low-density a-InGaZnO₄ model with ρ = 5.53 g·cm⁻³, O atom (bonded to 2 Ga and 2 Zn at 1.88 to 2.26 Å), sample 8, generated by quenching, no defect introduced by r²SCAN (remark: such values missed their lab check; a learned potential made the glass; the sign means little, as η is near 1) → ¹⁷O quadrupolar coupling constant C_Q -2.62 MHz, EFG tensor asymmetry 0.91